{"compound": "ScInS2", "system": "slab cut parallel to the (11-20) plane, about 7 Å thick, orientation given in the ordered crystal's axes, with oxygen in place of the outermost sulfur", "method": "HSEsol", "VBM depth below vacuum [eV]": 4.82}
{"compound": "NaF3", "space_group": "R-3m, #166", "system": "(11-20) surface, d_slab = 7.4 Å", "method": "vdW-DF2", "VBM depth below vacuum [eV]": 8.48}
{"compound": "Cs2ZrCl4Br2", "space_group": "C2/m, #12", "system": "(1 1 0) surface, d_slab = 12.7 Å", "method": "DFT (r2SCAN)", "VBM depth below vacuum [eV]": 6.27}
{"compound": "BaInTaO5", "system": "slab cut parallel to the (110) plane, about 11 Å thick, orientation given in the ordered crystal's axes, with calcium in place of the outermost barium", "method": "DFT-PBEsol", "VBM depth below vacuum [eV]": 6.38}
{"compound": "Mg3BN3", "space_group": "P4/mmm", "system": "(110) surface, 10.9 Å film", "method": "DFT-PBEsol", "VBM depth below vacuum [eV]": 3.74}
{"compound": "SiBiTe3", "system": "two-dimensional crystal", "method": "optB86b-vdW", "VBM depth below vacuum [eV]": 5.49}
{"compound": "lithium peroxide (LiO)", "space_group": "Pnma, #62", "system": "(0 1 0) surface, d_slab = 9.8 Å", "method": "DFT-PBEsol", "VBM depth below vacuum [eV]": 5.11}
{"compound": "lutetium(III) telluride (Lu2Te3)", "space_group": "Fddd, #70", "system": "(0 0 1) surface, d_slab = 12.6 Å", "method": "SOGGA", "VBM depth below vacuum [eV]": 4.95}
{"compound": "Tl2S2Te", "space_group": "Cmc2_1, #36", "system": "(1 1 0) surface, d_slab = 17.8 Å", "method": "hybrid DFT (HSE06)", "VBM depth below vacuum [eV]": 4.76}
{"compound": "SrCuSeF", "space_group": "P4/nmm, #129", "system": "(1 0 0) surface, d_slab = 4.0 Å", "method": "SOGGA", "VBM depth below vacuum [eV]": 3.80}
{"compound": "LaY4As5", "space_group": "C2/m, #12", "system": "(1 0 0) surface, d_slab = 11.9 Å", "method": "BLYP", "VBM depth below vacuum [eV]": 3.36}
{"compound": "Cd4ZnS4Se", "space_group": "R3m, #160", "system": "(11-20) surface, d_slab = 4.1 Å", "method": "DFT (LDA)", "VBM depth below vacuum [eV]": 6.13}
{"compound": "BaAg2SiSe2Te2", "space_group": "C2", "system": "(100) surface, 3.7 Å film", "method": "TASK", "VBM depth below vacuum [eV]": 5.44}
{"compound": "InBiS2", "space_group": "C2/m", "system": "(010) surface, 7.4 Å film", "method": "DFT (LDA)", "VBM depth below vacuum [eV]": 4.79}
{"compound": "CdSnZnO3", "space_group": "P21/m", "system": "(010) surface, 6.6 Å film", "method": "HISS", "VBM depth below vacuum [eV]": 5.69}
{"compound": "CsAcTe2", "space_group": "R-3m, #166", "system": "(11-20) surface, d_slab = 9.7 Å", "method": "DFT-PBEsol", "VBM depth below vacuum [eV]": 4.29}
{"compound": "Ca2NiWO6", "space_group": "P21/c", "system": "(010) surface, 11.0 Å film", "method": "DFT (r2SCAN)", "VBM depth below vacuum [eV]": 5.39}
{"compound": "PbSnSe2", "space_group": "P4/nmm, #129", "system": "(1 0 1) surface, d_slab = 8.0 Å", "method": "HSE03", "VBM depth below vacuum [eV]": 4.55}
{"compound": "KLiMgO2", "space_group": "C2/m", "system": "(100) surface, 9.3 Å film", "method": "r2SCAN+D4", "VBM depth below vacuum [eV]": 4.57}
{"compound": "K2Hg2AsSb", "space_group": "P3m1", "system": "(11-20) surface, 9.3 Å film", "method": "vdW-DF3-opt2", "VBM depth below vacuum [eV]": 4.08}
{"compound": "K2AgVSe4", "space_group": "Fddd, #70", "system": "(1 0 0) surface, d_slab = 7.3 Å", "method": "hybrid DFT (HSE06)", "remark": "doubtful", "VBM depth below vacuum [eV]": 4.50}
{"compound": "ordered ZnS0.5Te0.5", "space_group": "R3m, #160", "system": "(11-20) surface, d_slab = 4.0 Å", "method": "WC", "VBM depth below vacuum [eV]": 5.82}
{"compound": "SrSn2Se3", "space_group": "Pmc21", "system": "(110) surface, 11.3 Å film", "method": "DFT-PBEsol", "VBM depth below vacuum [eV]": 4.11}
{"compound": "BiSb3Se4Te2", "space_group": "Cm, #8", "system": "two-dimensional crystal, layer number N = 1", "method": "PBEsol+D3(BJ)", "VBM depth below vacuum [eV]": 5.68}